compound	symmetry	case	method	remark	result
a single Mg adatom on monolayer MoSe2	-	-	HSE06+D3(BJ)//r2SCAN+rVV10	the same calculation in r2SCAN+rVV10 missed its lab check on metal adatoms	adsorption energy from the free atom (negative if bound) -0.501 eV
RuSi (ruthenium monosilicide)	Pm-3m	uniaxial tension along [111] superimposed on a constant hydrostatic tensile stress of 2 GPa, other stress components relaxed, stress and strain relative to the hydrostatic state	r²SCAN	past the first instability in r2SCAN	lowest phonon frequency (over a small supercell's wavevectors without the translations, negative if imaginary, at 7.5% tensile strain) -0.97 THz; lowest phonon frequency (over a small supercell's wavevectors without the translations, negative if imaginary, at 10% tensile strain) -2.88 THz; lowest phonon frequency (over a small supercell's wavevectors without the translations, negative if imaginary, at 17.5% tensile strain) -4.34 THz
2 ML of pseudomorphic Cu on Mo(110)	-	-	RPBE	the added element's arrangement is assumed	work function 4.1 eV
dissociation of adsorbed AlH2F into adsorbed AlHF and H on the Al/Ru-terminated RuAl(110) surface	-	-	rev-vdW-DF2	this method missed its lab check; the top lies below the separated reactants or products	activation barrier from the adsorbed reactant 0.03 eV; energy of the transition state relative to the gas-phase reactant -3.74 eV
alpha-aluminum oxide	R-3c	Os_Al defect, charge +1, spin 1, about C1 symmetry, nucleus: Os with 6 O at 1.94 to 2.02 Å, part of the defect and with the most spin	PBEsol on HSE06 geometries	transition-metal guests' couplings missed their lab check; not fully relaxed; the orbital term is left out, and may be large; the isotropic part lacks core polarization	axial ¹⁸⁹Os hyperfine coupling b (A∥ = a + 2b) 43.4 MHz
Hf(NEtMe)4 adsorbed on bare Ta(110)	-	associative (non-dissociative) adsorption at 0.81 nm⁻²	rev-vdW-DF2	the same calculation in r2SCAN+rVV10 missed its lab check	adsorption energy (negative if bound) -2.81 eV
amorphous In-Ga-Zn oxide (In:Ga:Zn = 1:3:2)	-	O atom (bonded to 1 In, 2 Ga and 1 Zn; 2.17 Å from the defect) at an O vacancy holding two H (charge +2; as one H on metal and a hydroxyl; the missing O was bonded to 2 Ga and 2 Zn; nearest metals Zn at 1.5 Å, Ga at 1.9 Å, Zn at 2.2 Å, Ga at 2.3 Å and Ga at 3.3 Å)	r²SCAN	not checked against measurements; a learned potential made the glass; without the cell's charged background, about 0.2 eV higher per unit of positive charge; with the core hole its sign may differ	initial-state O 1s binding-energy shift (relative to its element's mean in the defect-free film) 0.03 eV; initial-state O 1s binding-energy shift (relative to the same atom without the defect) 0.43 eV
beta-gallium(III) oxide	-	Br_O defect, threefold-coordinated O site with two octahedral Ga neighbors, charge state +1, free-carrier scattering neglected, defect concentration 1×10²⁰ cm⁻³, directionally averaged	HSE06 (partly with r2SCAN force constants) + T-matrix and Boltzmann transport	the same calculation in r2SCAN missed its lab check on dopants that give free carriers; the defect's scattering is probably a little low	lattice thermal conductivity at 300 K (with only the defect's force-constant change) 14.0 W/(m K)
Ir(111), with a quarter layer of O in fcc hollows (2×2)	-	recoil ejection of O from the surface, single trajectory, topmost O bonded to 3 Ir atoms of the slab and given 4.96 eV of kinetic energy along the outward normal, 1.02 nm² supercell, T = 0 K	r2SCAN molecular dynamics	-	magnetic moment within the O's atomic spheres (at 7.31 fs) 0.00 μB; magnetic moment within the O's atomic spheres (at 17.17 fs) 1.03 μB; magnetic moment within the O's atomic spheres (at 32.47 fs) 1.36 μB; magnetic moment within the O's atomic spheres (at 50.47 fs) 1.46 μB
amorphous HfO2 with 6.7 OH groups/nm²	-	C atom (in a molecule with no bond to the surface; bonded to O and Mo; one of 6 alike) of intact adsorbed Mo(CO)6, surface coverage 0.84 nm⁻²	r2SCAN on r2SCAN+rVV10 geometries	one small patch, and a learned potential made the glass; less sure, as electrons probably drifted into a level that the hole pulls down	Bader charge of C (with the core hole, counting its charge) 0.41 e; adsorbate's gain of Bader electrons with the core hole (which overstates the charge transfer) 0.06
hexagonal indium nitride	-	Si_N defect	r2SCAN with HSE06 band edges + a hydrogenic model with r2SCAN's band mass	an unsure finite-size correction; this method missed its lab check	transition level above valence band (+2/+1) 0.66 eV; transition level below conduction band (+2/+1) 0.02 eV; transition level above valence band (+1/0) 0.67 eV; transition level below conduction band (+1/0) 0.01 eV
amorphous In-Zn oxide (In:Zn = 1:3)	-	Zn atom (bonded to 4 O; 3.00 Å from the defect) at an O vacancy holding two H (charge 0; as two H on metals; the missing O was bonded to 3 In and 1 Zn; nearest metals In at 1.7 Å, Zn at 2.3 Å, In at 2.4 Å, In at 2.7 Å and In at 3.6 Å)	LAK on r2SCAN geometries	such values missed their lab check; a learned potential made the glass	quadrupole coupling C_Q of ⁶⁷Zn 21.4 MHz